Q: What does r2SCAN+SOC give for p-type carriers in Ca2MgBiSb in Cmc2_1 (remark: The undoped crystal's own electrons and holes change the coefficient by 10 μV/K or more up to 10¹⁹ per cm³ at 600 K and up to 10¹⁹ at 900 K, and the second set's often at heavier doping and lower temperature too. Those values hang on the gap, and on giving electrons and holes the same relaxation time. r2SCAN usually makes a gap too narrow. HSE06 gives these bands a gap of 0.35 eV)?
A: The thermoelectric power (TEP) at 600 K with doping of 1e+18 per cubic centimetre is 110 uV/K, the thermoelectric power (TEP) at 600 K with doping of 1e+19 per cubic centimetre is 216 uV/K and the thermoelectric power (TEP) at 600 K with doping of 1e+20 per cubic centimetre is 103 uV/K.